A (010)-oriented film of Au<sub>4</sub>AgSn (approximately 13 Å thick, indexed in the ordered unit cell, with In on the outermost Au sites) was studied in sX-LDA, where its work function φ equals 3.98 eV. Within r²SCAN, a (010)-oriented NbVMo<sub>2</sub>B<sub>4</sub> surface (Amm2, #38) (4.7-Å-thick slab) is found to have a work function φ of 4.19 eV. a (110)-oriented RhPtPd<sub>2</sub>Ga<sub>2</sub> surface (Pmc2<sub>1</sub>, #26) (7.2-Å-thick slab) was studied in HSE, where its work function φ equals 4.62 eV. A 2D sheet of WMoTe<sub>4</sub> (Pmn2<sub>1</sub>, #31) (1L) was studied in r2SCAN+D3(BJ), where its work function φ equals 4.64 eV. Within r²SCAN, the (100) surface of Pd8SbP2 (C2/m) (7.1 Å film) is found to have a work function φ of 4.67 eV. The (10-10) surface of Hf6ZnSn2 (P-62m) (19.8 Å film) was studied in GGA-PBEsol, where its work function φ equals 4.10 eV. Within GGA-PBEsol, a (101)-oriented film of TaRu<sub>3</sub>Ge<sub>2</sub> (thickness ≈ 11 Å, indices referred to the ordered cell) is found to have a work function φ of 4.64 eV. Within r²SCAN, a (10-10)-oriented Rh<sub>2</sub>Pd<sub>7</sub> surface (P-31m, #162) (12.3-Å-thick slab) is found to have a work function φ of 4.69 eV. The (11-20) surface of TiV2NiSi2 (R-3m) (7.4 Å film) was studied in r²SCAN, where its work function φ equals 4.01 eV. Within r²SCAN, a (010)-oriented Mg<sub>3</sub>LaY<sub>2</sub>Ir<sub>3</sub> surface (Amm2, #38) (12.5-Å-thick slab) is found to have a work function φ of 2.99 eV. Within GGA-PBEsol, the (101) surface of Hf2MnB2 (P4/mbm) (4.4 Å film) is found to have a work function φ of 3.61 eV. Within GGA-PBEsol, the (11-20) surface of Y5N (R-3m) (6.9 Å film) is found to have a work function φ of 2.94 eV. Within HISS, a (100)-oriented MoCoP surface (Pnma, #62) (8.6-Å-thick slab) is found to have a work function φ of 5.07 eV. Within HSE, a (111)-oriented Ti<sub>6</sub>Al<sub>2</sub>C surface (Fm-3m, #225) (14.1-Å-thick slab) (remark: doubtful) is found to have a work function φ of 4.22 eV. Within r²SCAN, a (10-10)-oriented Sc<sub>3</sub>Ru<sub>2</sub>IrAl<sub>3</sub> surface (P-62m, #189) (17.6-Å-thick slab) is found to have a work function φ of 3.40 eV. Within HISS+SOC, a (100)-oriented VTe<sub>4</sub> surface (P4/mcc, #124) (12.7-Å-thick slab) is found to have a work function φ of 5.00 eV.